Simulation summary

We ran r²SCAN on Sr2MgRh4Sb3 [P-4m2] (remark: metallic, and in good metals electrons carry most of the heat) and found that its B/G is 3.08, its vl is 4.36 km/s, its S-wave velocity VS is 2.08 km/s, its Debye-averaged speed of sound is 2.34 km/s, its T_Debye is 250 K and its minimum lattice contribution to the thermal conductivity is 0.61 W/(m K).